[PET-MAD-S 1.6 (machine-learned potential)] Ge3Bi2Te6 [Cm, #8], neutral Te vacancy defect (site 2 of 6), 33-atom supercell, referenced to the pure elements (remark: doubtful: it includes the strain energy of another functional's geometry): formation enthalpy = 1.6 eV
[MACE-MPA-0 (machine-learned potential)] Si9Ge3N16 [P1, #1], neutral Si vacancy defect (site 7 of 9), 28-atom supercell, referenced to the pure elements: formation enthalpy = 11.6 eV
[rev-vdW-DF2] ScGe2SbTe5 [P3m1, #156], neutral Sb antisite on the Ge site (site 2 of 2), 36-atom supercell, referenced to the pure elements: formation enthalpy = 0.7 eV
[PBE+D3(BJ)] WMo3S8 [Pmm2, #25], neutral S vacancy defect (site 4 of 4), 24-atom supercell, referenced to the pure elements: formation enthalpy = 3.4 eV